DFT results

According to r2SCAN+rVV10, the band of the bend of OH bonded to two Zn (mixed with the twist of SiH2 bonded to two O; the higher in wavenumber of 2 such; one mode per cell) at the reacting site after the step O-H* + O-SiH2(NEt2)* → (O)2SiH2* + HNEt2 (earlier: SiH2(NEt2)2 binds at O-H and loses NEt2 as HNEt2) on amorphous InGaZnO4 surface model (OH coverage = 6.9 nm⁻²) (1.2 nm² cell) (remark: one small patch, and a learned potential made the glass; the product may have lower forms) has a relative contribution of the named vibration to the band of 51 %.
At the r2SCAN+rVV10 level, the band of the wag of NH2 bonded to Hf and Si (mixed with the Si-N stretch of NH bonded to Hf and Si; the higher in wavenumber of 2 such; 2 modes per cell) at the reacting site after the step N-H* + N-HfCl3* → (N)2HfCl2* + HCl (earlier: HfCl4 binds at N-H and loses Cl as HCl) on β-Si3N4(0001) functionalized with NH2 at 6.0/nm² and NH at 6.0/nm² (1.5 nm² cell) (remark: the product may have lower forms) shows a relative contribution of the named vibration to the band of 30 %.